Computed values

Compound  Space group  Functional  Cell volume per atom [A^3/atom]
SrLaPd2As2  C2/m  PBEsol  22.4